Calculated properties

r²SCAN predicts that VBa2Se4 (space group #62) (remark: the magnetic order is undecided) has a magnetic moment of 0.14 μB per atom.
HSE predicts that sodium orthotitanate (space group #2) has a magnetic moment of 0.00 μB per atom.
r2SCANh predicts that Sr3TiO5 (space group I4/mcm) has a magnetic moment of 0.00 μB per atom.
r²SCAN predicts that NbSr2N3 (space group #15) has a magnetic moment of 0.00 μB per atom.